Calculated properties

We ran DFT-PBEsol on WNbGe4 in C2/m and found that its density of states within about 0.2 eV of the Fermi level is 0.288 states/eV per atom. When the ScTeSe (010) surface in Cmcm (7.2 Å film) is calculated with SOGGA, the density of states within about 0.2 eV of the Fermi level is 1.522 states/eV per atom. When the InAuPd2Sc4 (11-20) surface in R-3m (7.1 Å film) is calculated with DFT-PBEsol, the density of states within about 0.2 eV of the Fermi level is 0.932 states/eV per atom. When CuPdIrTi in F-43m is calculated with r2SCAN+SOC, the density of states within about 0.2 eV of the Fermi level is 0.306 states/eV per atom and the mean Fermi velocity is 3.826 10⁵ m/s. We ran DFT-r2SCAN on bcc strontium and found that its density of states within about 0.2 eV of the Fermi level is 1.563 states/eV per atom and its mean Fermi velocity is 2.863 10⁵ m/s. When the (101) surface of Zr4NiBi2 in I4/mcm (11.5 Å film) is calculated with DFT-r2SCAN, the density of states within about 0.2 eV of the Fermi level is 0.882 states/eV per atom. We ran DFT-PBEsol on the (110) surface of MgSc2Co in P4/mmm (4.4 Å film) and found that its density of states within about 0.2 eV of the Fermi level is 1.121 states/eV per atom and its largest spin moment on one atom is 0.000 μB. When Ga2Mg6N in Fm-3m is calculated with DFT (LDA), the density of states within about 0.2 eV of the Fermi level is 0.440 states/eV per atom. We ran DFT-r2SCAN on Ca2BiSb in R3m and found that its density of states within about 0.2 eV of the Fermi level is 0.099 states/eV per atom. When the (100) surface of MoPd3 in I4/mmm (5.7 Å film) is calculated with vdW-DF3-opt2, the density of states within about 0.2 eV of the Fermi level is 1.290 states/eV per atom. When the CdBa2 (110) surface in I4/mmm (17.8 Å film) is calculated with DFT (LDA), the density of states within about 0.2 eV of the Fermi level is 1.152 states/eV per atom. We ran EV93 on Nb2ScB6 in P6/mmm and found that its density of states within about 0.2 eV of the Fermi level is 0.220 states/eV per atom.